Calculated properties

| crystal | symmetry | case | functional | result |
|---|---|---|---|---|
| Y₆CN₂ | C2/m, no. 12 | - | r²SCAN+rVV10 | sliding energy barrier 3.63 meV Å⁻²; sliding energy barrier (higher value if there are two interlayer gaps) 3.63 meV Å⁻² |
| (101̄0) intermetallic NiAuIn₂ surface | P3̄m1, no. 164 | NSP calculation | RPBE | WF 3.77 eV |
| thallium lutetium telluride (TlLuTe₂) | R3̄m, no. 166 | - | r2SCAN | modulus of rigidity 22 GPa; tensile modulus 54 GPa |
| half-Heusler TiPdSn | F-43m | (110) surface, slab: large | BEEF-vdW, on RPBE's structures | E_ads of NH₃ (BEEF-vdW) -1.12 eV |